DFT results

With ωB97X-D3(BJ), we obtain for the reactant complex of the gas-phase oxidative addition Ru(tmm)(CO)2 + Cl2 → Ru(tmm)Cl2(CO)2 (singlet; tmm: trimethylenemethane) a S_rel (298 K, 1 bar, separated reactants as zero) of -138.7 J/(mol K) and a sum of Hirshfeld atomic charges Σq over the fragment from reactant 1 of -0.11 e.

With RPBE//r2SCAN+rVV10, we obtain for the reaction HCl(g) → Cl(surface) + 1/2 H2(g) on Ge(111), with one Cl on each top Ge atom, after adsorbing 3.2 Cl per nm² (1.25 nm² cell) (remark: r2SCAN+rVV10 missed its lab check on metals; a rebuilt layer, which a real surface needn't reach) a coverage-averaged reaction energy, 0 → this coverage of 0.34 eV.

Calculations on a single Ge adatom on 4H-SiC(0001), with one H on each top Si atom with r2SCAN+rVV10 (remark: the adatom is metastable, as it's lower once it enters or rearranges the surface; it has partly or wholly broken a bond of the surface) yield a nearest-neighbor H distance at the lowest-energy site of 1.58 Å, a Δz from the clean surface's topmost atom, at the most stable binding site of 1.05 Å, a Bader charge in the most favourable adsorption site of 0.47 e and an abs(μ_spin) on the adatom (Hirshfeld, lowest site) of 0.00 μB.

With DD-PBE0 on HSE06 geometries, we obtain for a complex of a vacancy on the O sublattice and Ga substituting for Ti in rutile titanium(IV) oxide (P42/mnm) (charge 0, spin 1/2, about C1 symmetry, nucleus: Ti with 6 O at 1.84 to 2.06 Å, 2.82 Å from the atom with the most spin) (remark: not checked against measurements; the defect's images may have set the spin's place) a ⁴⁷Ti quadrupolar coupling constant of 21.6 MHz.